Calculated properties

## SrBi4Cu3O12 (strontium bismuth copper oxide) in Im-3, No. 204
r²SCAN+U results
average Bader volume of Sr: 16.5 Å^3
average Bader volume of Bi: 14.8 Å^3
average Bader volume of Cu: 11.2 Å^3
average Bader volume of O: 13.1 Å^3

## Rb2Cu2MnCl6 (rubidium copper manganese chloride) in C2/m, No. 12
r²SCAN+U+rVV10 results
Cl 3p electron count per atom (filled states): 5.7
occupied Cl 3p band centre relative to the VBM: -3.70 eV

## Zr6Bi2Sb (zirconium bismuth antimonide) in P-62m, No. 189
r2SCAN results
Sb NQCC (absolute value): 120 MHz
highest nuclear quadrupole resonance frequency of antimony: 36.0 MHz

## CuZnS2 (copper zinc sulfide) in P-4m2, No. 115
r2SCAN results
V_zz at the Cu nucleus: 1.84 ×10²¹ V/m²
η_Q(Cu): 0.00
Cu NQCC (absolute value): 9.77 MHz
highest nuclear quadrupole resonance frequency of copper: 4.88 MHz
V_zz at the Zn nucleus: -0.85 ×10²¹ V/m²
η_Q(Zn): 0.00

## Zr4AuC2S in P-6m2, No. 187
r2SCAN results
ħω_p: 3.19 eV
square root of the mean-square Fermi velocity: 3.71 ×10⁵ m/s
λ × ρ_0: 21.3 ×10⁻¹⁶ Ω m²
plasma frequency along the direction where it is lowest: 2.14 eV
Drude plasma energy (maximum over directions): 3.60 eV
resistivity–mean free path product along the best axis: 17.8 ×10⁻¹⁶ Ω m²

## Ta2PdSe4S2 in C2/m, No. 12
r²SCAN+rVV10 results
cell volume per atom: 21.5 Å^3/atom

## ordered Ba0.75Sr0.25Te in Cmmm, No. 65
r²SCAN+rVV10 results
m_e*[010]: 0.39 m0
electron m* (∥ a): 0.40 m0
electron mass parallel to the c-axis: 0.40 m0

## Pt-Cu-Zn compound Pt3Cu2Zn4 in C2/m, No. 12
r2SCAN results
mean atoms-in-molecules (AIM) charge on Pt: -0.81 e
mean atoms-in-molecules (AIM) charge on Cu: 0.21 e
mean atoms-in-molecules (AIM) charge on Zn: 0.50 e

## Ni3Fe2Ti(PO4)6 in R3, No. 146
r²SCAN+U results
cell volume per atom: 11.8 Å^3/atom

## Ag-Au compound Ag2Au in Immm, No. 71
r2SCAN results
worst-axis resistivity scaling figure of merit ρ_0 × λ: 10.6 ×10⁻¹⁶ Ω m²

## Y-Ni-Al compound Y3Ni3Al in Cmcm, No. 63
r2SCAN results
ε″ (interband, 0.5 eV): 94
ε″ (interband, 0.75 eV): 59
ε″ (interband, 1 eV): 38
ε″ (interband, 1.25 eV): 26
ε″ (interband, 1.5 eV): 21
ε″ (interband, 2 eV): 16

## Al(SeO4)F in C2/c, No. 15
r²SCAN shifted to the HSE06 gap results
refractive index in the long-wavelength limit: 1.65
electronic contribution to the dielectric constant: 2.72
n at 589 nm: 1.67
birefringence in the long-wavelength limit: 0.009
birefringence Δn at 589 nm: 0.009
Abbe number: 62

## Tl2NiTiO6 (thallium nickel titanium oxide) in C2/m, No. 12
HSE06 results
calculated minimum direct energy gap: 1.81 eV
calculated band gap including spin-orbit coupling: 1.69 eV

## K(HF)(H2PO4) in P21/c, No. 14
r2SCAN results
C46: -5.4 GPa

## C9H20N2O4 in P21
r²SCAN+rVV10 shifted to the HSE06 gap results
direct absorption onset at α = 1 μm⁻¹: 6.91 eV
calculated blueshift of the absorption onset from the bandgap: 0.16 eV
direct absorption onset at α = 10 μm⁻¹: 7.59 eV
coefficient of direct absorption for 589 nm light: 0.00 per μm
η_max of an ideal 0.5 μm thick solar cell (direct transitions only): 0.0 %

## Mg-Zr-Ir compound MgZrIr in Pnma, No. 62, 193Ir Mössbauer spectroscopy
r2SCAN results
Ir IS vs. Ir metal: 1.87 mm/s